DFT results

Q: What does r²SCAN+rVV10//rev-vdW-DF2 give for the step in which adsorbed CH2C(CH)CH2 and adsorbed O react to give adsorbed CH2C(C)CH2 and adsorbed OH on Ru(0001) (remark: not checked against measurements)?
A: The surface reaction energy ΔE, each adsorbate in its own cell is 0.43 eV.

Q: What does RPBE//rev-vdW-DF2 give for the reaction Mo(cyclo[CCHCHCHCH])(Cp)* → Mo(Cp)* + cyclo[CCHCHCHCH]* on Mo(321) (remark: this method puts whole depositions too far uphill)?
A: The surface reaction energy ΔE, each adsorbate in its own cell is 0.07 eV.

Task: estimate the optB88-vdW//r²SCAN+rVV10 result for the reaction O-H* + Ru(cymene)(chd) → O-Ru(cymene)(chd·H)* (Ru(cymene)(chd) = (1,3-cyclohexadiene)(p-cymene)ruthenium) at a full inhibitor layer of bis(dimethylamino)dimethylsilane (bound by SiMe2(NMe2)2 + H* → SiC4H12N* + C2H7N; 0.7 per nm²) on SiOCH, modeled as methylated amorphous SiO2 with 2.8 Si-CH3 and 1.4 OH per nm² (A = 1.45 nm² per cell) (remark: not checked against measurements; one patch of a glass that a learned potential made; the slab may have a lower form).
Answer: reaction energy from the separated reactants to the adsorbed products -0.87 eV

Q: What does r²SCAN+rVV10//rev-vdW-DF2 give for the reaction Rh(Cp)* + O* → Rh* + cyclo[CH(O)CHCHCHCH]* on Rh(111) (remark: this method puts whole depositions too far uphill; the slab's lower magnetic state isn't used)?
A: The surface reaction energy ΔE, each adsorbate in its own cell is 1.12 eV.